{"compound": "Ga4AlAsSb4", "space_group": "R3m", "method": "PET-MAD-S 1.6 (machine-learned potential)", "compression modulus [GPa]": 52}
{"compound": "CaHfN2", "space_group": "R-3m", "method": "PBEsol", "compression modulus [GPa]": 183}
{"compound": "MoMn2Ga", "space_group": "Fm-3m", "method": "PBEsol", "compression modulus [GPa]": 250}
{"compound": "Cs2RbK2LiBi2", "space_group": "R3m", "method": "HSE06", "compression modulus [GPa]": 11}
{"compound": "Ti2CO", "space_group": "P4/mmm", "method": "r2SCAN", "compression modulus [GPa]": 255}
{"compound": "Cd2Hg2ZnSe3S2", "space_group": "Cm", "method": "MACE-MPA-0 (machine-learned potential)", "compression modulus [GPa]": 45}
{"compound": "CoPd2PtSe6", "space_group": "R-3", "method": "r2SCAN", "compression modulus [GPa]": 73}
{"compound": "NaGaSi", "space_group": "P63/mmc", "method": "SevenNet-0 (machine-learned potential)", "compression modulus [GPa]": 31}
{"compound": "Ti2Nb2GaC3", "space_group": "P63/mmc", "method": "PET-OMat-S (machine-learned potential)", "compression modulus [GPa]": 183}
{"compound": "Ag3AsSe4", "space_group": "Pmn21", "method": "PET-MAD-S 1.6 (machine-learned potential)", "compression modulus [GPa]": 38}
{"compound": "MnFe2CoPt2", "space_group": "P4mm", "method": "MACE-MPA-0 (machine-learned potential)", "compression modulus [GPa]": 154}
{"compound": "Nb2W2Mo3", "space_group": "C2/m", "method": "PET-OMat-S (machine-learned potential)", "compression modulus [GPa]": 241}
{"compound": "Ti4WCo3", "space_group": "P4/mmm", "method": "EAM (force field)", "compression modulus [GPa]": 146}
{"compound": "Nb4SeS", "space_group": "Imma", "method": "rVV10", "compression modulus [GPa]": 77}
{"compound": "Mn3Fe4", "space_group": "C2/m", "method": "MEAM (force field)", "compression modulus [GPa]": 148}
{"compound": "Pt3Ag7", "space_group": "Pmm2", "method": "PET-OMAD-S (machine-learned potential)", "compression modulus [GPa]": 151}
{"compound": "SrAs2S4", "space_group": "P1", "method": "r2SCAN", "compression modulus [GPa]": 22}
{"compound": "MnRuCoSn", "space_group": "F-43m", "method": "MACE-MPA-0 (machine-learned potential)", "compression modulus [GPa]": 179}
{"compound": "Cd6S5Se", "space_group": "C222", "method": "Stillinger-Weber (force field)", "compression modulus [GPa]": 60}
{"compound": "BaAu2Sn", "space_group": "P63/mmc", "method": "HSE06", "compression modulus [GPa]": 49}
{"compound": "Ti3TaRu2", "space_group": "P4/mmm", "method": "SevenNet-l3i5 (machine-learned potential)", "compression modulus [GPa]": 202}
{"compound": "Ag2HgGeO2Te2", "space_group": "C2", "method": "PBEsol", "compression modulus [GPa]": 62}
{"compound": "In3Ga4PAs6", "space_group": "Cm", "method": "GFN1-xTB (tight binding)", "compression modulus [GPa]": 62}
{"compound": "Ba2SrCaP2O", "space_group": "Immm", "method": "optB88-vdW", "compression modulus [GPa]": 52}
{"compound": "Ag7InSn2", "space_group": "C2/m", "method": "r2SCAN", "compression modulus [GPa]": 83}
{"compound": "Sc3ZnO", "space_group": "Pm-3m", "method": "HSE06", "compression modulus [GPa]": 107}
{"compound": "NbCo2Cu", "space_group": "Fm-3m", "method": "PBEsol", "compression modulus [GPa]": 233}
{"compound": "K2CdGeSe2S2", "space_group": "C2", "method": "PET-OMat-S (machine-learned potential)", "compression modulus [GPa]": 21}
{"compound": "Ca2CdSbBr3", "space_group": "P4/mmm", "method": "SevenNet-0 (machine-learned potential)", "compression modulus [GPa]": 32}
{"compound": "RbNa2Au3Sb2", "space_group": "R-3m", "method": "SevenNet-l3i5+D3(BJ) (machine-learned potential)", "compression modulus [GPa]": 30}
{"compound": "Ca3MgF8", "space_group": "Immm", "method": "HSE06", "compression modulus [GPa]": 73}
{"compound": "Sc5Sb4Se", "space_group": "Immm", "method": "PET-OMat-S (machine-learned potential)", "compression modulus [GPa]": 68}